cubic diamond (carbon), iron interstitial defect, charge state 0, 2 unpaired spins, defect concentration 1e20 cm⁻³
functional: r2SCAN + T-matrix and Boltzmann transport
remark: this method missed its lab check; leaves out scattering by the defect's spin or reorientation
phonon thermal conductivity at 300 K including only the defect's force-constant perturbation and not its mass: 548 W/m-K

α-alumina, carbon substituting for aluminum, uncharged, unpaired electrons: 1, C shifted off its ideal site, 1E20 defects per cm³
functional: r2SCAN + T-matrix and Boltzmann transport
remark: this method missed its lab check; leaves out scattering by the defect's spin or reorientation
κ_lat perpendicular to c at 300 K: 33.0 W/m-K
lattice thermal conductivity along the c axis at 300 K: 33.7 W/m-K

3C-SiC (F-43m), Bi on Si's site, charge +1, no free-carrier scattering, 1e20 defects/cm³
functional: PBEsol (partly with r2SCAN force constants) + T-matrix and Boltzmann transport
remark: the same calculation in r2SCAN missed its lab check on dopants that give free carriers; the defect's scattering is probably a little low; from a small supercell, whose images affect the defect strongly
lattice thermal conductivity at 300 K with defect scattering from force-constant changes only: 341 W/m-K

zinc-blende gallium arsenide (F-43m), arsenic vacancies, q = +3, no scattering by free electrons or holes
functional: PBEsol (partly with r2SCAN force constants) + T-matrix and Boltzmann transport
remark: the same calculation in r2SCAN missed its lab check on dopants that give free carriers; the defect's scattering is probably a little low; a lower structure may have been missed; this charge state may not be the stable one
lattice thermal conductivity at 300 K for a defect concentration of 1 × 10¹⁷ cm⁻³: 35.8 W/m-K
lattice thermal conductivity at 300 K for a defect concentration of 1 × 10¹⁸ cm⁻³: 34.7 W/m-K
k_L (300 K, defect conc. 1e19 cm⁻³): 27.8 W/m-K
lattice thermal conductivity at 300 K for a defect concentration of 1 × 10²⁰ cm⁻³: 13.8 W/m-K
κ_ph (T = 300 K, n_def = 1 × 10²¹ cm⁻³): 4.76 W/m-K

periclase (magnesium oxide), sodium substituting for magnesium, N_defect = 1e20 cm^-3, charge state -1, free-carrier scattering omitted
functional: r2SCAN + T-matrix and Boltzmann transport
remark: this method missed its lab check on dopants that give free carriers
LTC at 300 K with the defect modelled solely by its mass difference ΔM: 53.7 W/m-K

indium gallium zinc oxide (ZnInGaO4) (R3m), nitrogen substituting for oxygen, direction-averaged, ordered crystal model, O site in a 3 Ga/1 Zn coordination shell, defect charge q = -1, N_def = 1×10^20 cm^-3, phonon-electron scattering omitted
functional: r2SCAN + T-matrix and Boltzmann transport
remark: this method missed its lab check on dopants that give free carriers; the real, disordered material conducts heat much less well
LTC at 300 K with the defect modelled solely by its mass difference ΔM: 24.8 W/m-K

wurtzite aluminum nitride (P63mc), nickel interstitial defect, direction-averaged, at a neutral defect density of 1e20 cm^-3
functional: HSE06 (partly with r2SCAN force constants) + T-matrix and Boltzmann transport
remark: the same calculation in r2SCAN missed its lab check
LTC at 300 K with a 20 nm boundary MFP: 28.6 W/m-K
LTC at 300 K with a 100 nm boundary MFP: 59.2 W/m-K
LTC at 300 K with a 1000 nm boundary MFP: 96.8 W/m-K

BN (F-43m), In on B's site, neutral, 1e20 defects/cm³
functional: r2SCAN + T-matrix and Boltzmann transport
remark: this method missed its lab check
LTC at 300 K with the defect modelled solely by its mass difference ΔM: 331 W/m-K
lattice thermal conductivity at 300 K with defect scattering from force-constant changes only: 419 W/m-K

wurtzite zinc oxide (P63mc), arsenic substituting for zinc, +3 charge state, excluding phonon scattering by free carriers, isotropic average
functional: HSE06 (partly with r2SCAN force constants) + T-matrix and Boltzmann transport
remark: the same calculation in r2SCAN missed its lab check on dopants that give free carriers; the defect's scattering is probably a little low
lattice thermal conductivity at 300 K for a defect concentration of 1 × 10¹⁷ cm⁻³: 54.0 W/m-K
lattice thermal conductivity at 300 K for a defect concentration of 1 × 10¹⁸ cm⁻³: 53.1 W/m-K
k_L (300 K, defect conc. 1e19 cm⁻³): 46.3 W/m-K
lattice thermal conductivity at 300 K for a defect concentration of 1 × 10²⁰ cm⁻³: 27.8 W/m-K
κ_ph (T = 300 K, n_def = 1 × 10²¹ cm⁻³): 11.3 W/m-K

bixbyite In2O3 (Ia-3), Sb on In's site, S6-symmetric In site, charge +2, no free-carrier scattering, 1e20 defects/cm³
functional: PBEsol (partly with r2SCAN force constants) + T-matrix and Boltzmann transport
remark: the same calculation in r2SCAN missed its lab check on dopants that give free carriers; the defect's scattering is probably a little low
lattice thermal conductivity at 300 K with defect scattering from force-constant changes only: 12.2 W/m-K

monoclinic hafnium oxide (P21/c), arsenic substituting for oxygen, O_3c site, off-site As, defect charge -1, N_def = 1×10²⁰ cm⁻³, scattering by carriers omitted, directional average
functional: PBEsol (partly with r2SCAN force constants) + T-matrix and Boltzmann transport
remark: the same calculation in r2SCAN missed its lab check on dopants that give free carriers; the defect's scattering is probably a little low; the host's anharmonic force constants fit less well than usual
lattice thermal conductivity at 300 K with defect scattering from force-constant changes only: 9.75 W/m-K

zinc-blende indium phosphide, chlorine substituting for phosphorus, q = +2, no scattering by free electrons or holes
functional: HSE06 (partly with r2SCAN force constants) + T-matrix and Boltzmann transport
remark: the same calculation in r2SCAN missed its lab check on dopants that give free carriers; the defect's scattering is probably a little low
lattice thermal conductivity at 300 K for a defect concentration of 1 × 10¹⁷ cm⁻³: 70.6 W/m-K
lattice thermal conductivity at 300 K for a defect concentration of 1 × 10¹⁸ cm⁻³: 63.4 W/m-K
k_L (300 K, defect conc. 1e19 cm⁻³): 42.0 W/m-K
lattice thermal conductivity at 300 K for a defect concentration of 1 × 10²⁰ cm⁻³: 20.6 W/m-K
κ_ph (T = 300 K, n_def = 1 × 10²¹ cm⁻³): 9.12 W/m-K